Computed values

According to r²SCAN, IrMg2Os4Si3 (R3m) has a mass density of 13.64 g/cm³, a cohesive energy of 5.97 eV/atom and a DOS at the Fermi level of 0.52 per eV per atom. According to GGA-PBE, F6LuRbTl2 (P2_1/c) has a mass density of 6.06 g/cm³, a decomposition energy (negative if stable) of -9 meV/atom and a cohesive energy of 4.47 eV/atom. At the GGA-PBE level, Rb2P3 (Fmmm) shows a mass density of 2.65 g/cm³, a decomposition energy (negative if stable) of -42 meV/atom and a cohesive energy of 2.86 eV/atom. At the r²SCAN level, BeMn2 (I4/mcm) (NM calculation) shows a mass density of 7.09 g/cm³, a cohesive energy of 3.21 eV/atom and a DOS at the Fermi level of 0.92 per eV per atom. According to r²SCAN, Li2Ba3O4 (C2/c) has a mass density of 5.45 g/cm³, a decomposition energy (negative if stable) of 89 meV/atom and a cohesive energy of 4.70 eV/atom. According to r2SCAN+U, CoThI5F (P1) has a mass density of 4.78 g/cm³ and a decomposition energy (negative if stable) of 86 meV/atom. According to r2SCAN+rVV10, BaI2 (P4/nmm) has a mass density of 5.01 g/cm³, a decomposition energy (negative if stable) of 65 meV/atom and a cohesive energy of 3.74 eV/atom. As measured, BaI2 (Pnma) has a density of 5.1 g/cm³ (298 K) and a cohesive energy of 237 kcal/mol. According to r²SCAN, Al5Co2Ti (I4/mmm) has a mass density of 4.62 g/cm³, a decomposition energy (negative if stable) of 18 meV/atom, a cohesive energy of 4.48 eV/atom and a DOS at the Fermi level of 0.47 per eV per atom. At the r²SCAN level, Co4NiPt (C2) shows a mass density of 11.67 g/cm³, a cohesive energy of 4.90 eV/atom and a DOS at the Fermi level of 0.931 per eV per atom. At the r2SCAN+U level, Cs2NiO6Re (P-1) shows a mass density of 4.81 g/cm³ and a decomposition energy (negative if stable) of 83 meV/atom. According to r2SCAN+rVV10, Nb9Se (P4/m) has a mass density of 8.61 g/cm³, a cohesive energy of 6.47 eV/atom and a DOS at the Fermi level of 0.932 per eV per atom. At the rev-vdW-DF2 level, Br2Cl2O2 (Imma) shows a mass density of 3.32 g/cm³ and a decomposition energy (negative if stable) of 254 meV/atom. At the r2SCAN+rVV10 level, F6Fe2K (P-31m) shows a mass density of 3.20 g/cm³, a cohesive energy of 4.47 eV/atom and a DOS at the Fermi level of 0.74 per eV per atom. At the r²SCAN level, O8ScSe2Tl (P-3m1) shows a mass density of 4.30 g/cm³, a decomposition energy (negative if stable) of 4 meV/atom and a cohesive energy of 4.26 eV/atom. According to r²SCAN, Ge4Ni4Sc3 (Immm) has a mass density of 6.68 g/cm³, a decomposition energy (negative if stable) of -22 meV/atom, a cohesive energy of 4.97 eV/atom and a DOS at the Fermi level of 0.46 per eV per atom. According to r²SCAN, B2HfRu2Ta2 (Cmmm) has a mass density of 13.75 g/cm³, a cohesive energy of 7.50 eV/atom and a DOS at the Fermi level of 0.481 per eV per atom.